Task: estimate the LDA result for a (100)-oriented tetragonal Mo2Ga5 surface [P4/mbm] (slab thickness = 13.7 Å).
Answer: density of states within about 0.2 eV of the Fermi level 0.565 states/eV per atom